| Compound | System | Theory | Remark | ⁶⁷Zn NMR quadrupolar coupling parameter C_Q [MHz] |
|---|---|---|---|---|
| amorphous InGaZnO4 | Zn atom (bonded to 4 O; to 5 O without the defect; 2.44 Å from the defect) at an O vacancy holding two H (charge +2; as one H on metal and a hydroxyl; the missing O was bonded to 3 In and 1 Zn; nearest metals In at 2.0 Å, In at 2.3 Å, In at 2.4 Å, Zn at 2.4 Å and Zn at 3.0 Å) | LAK on r²SCAN geometries | such values missed their lab check; a learned potential made the glass | 22.3 |